Simulation summary

Within HSE06 hybrid DFT, Al on the In site (AlIn) in Sc2InN3 (Pmmm) (1 in every 4 substituted) is found to have a calculated maximum bandgap in the neighbourhood of the Fermi energy of 1.867 eV and a calculated HOMO-LUMO gap of 1.867 eV.